DFT results

crystal & space group & method & remark & heat of formation [eV atom⁻¹] \\
\hline
Ga3Pt3Zr2Hf & Amm2, #38 & r2SCAN & - & -1.1 \\
In3Pt3Zr2Hf & Amm2, #38 & r2SCAN & - & -0.9 \\
InGaBi2 & P3m1 & PET-MAD-S 1.6 (machine-learned potential) & - & 0.0 \\
YVO4 & I41/amd & SCAN & doubtful: it includes the strain energy of another functional's geometry & -3.4 \\